compound, system, functional, remark, isotropic component of the ¹⁷⁷Hf hyperfine tensor [MHz], ¹⁷⁷Hf anisotropic hyperfine parameter b (A∥ = a + 2b) [MHz]
baddeleyite-type hafnia, "Sr_Hf-Si_Hf, charge -1, spin 1/2, about C1 symmetry, nucleus: Hf with 7 O at 2.05 to 2.23 Å, 2.16 Å from the atom with the most spin", DD-PBE0 on HSE06 geometries, this charge is never the stable one; the isotropic part lacks core polarization, -9.42, -0.48